Compound, Symmetry, System, Functional, Result
VSnS3Se, P3m1, -, rVV10, magnetic moment 0.17 μB/atom
YAgS2, #113, -, PBEsol, calculated smallest direct gap 1.222 eV
InAlWO6, #163, +2% biaxial strain in the (0001) plane, MACE-MPA-0 (machine-learned potential), volume 11.7 Å³/atom
Ru2RhNiAl4, #25, -3% uniaxial strain along [100], PBEsol, volume 12.7 Å³/atom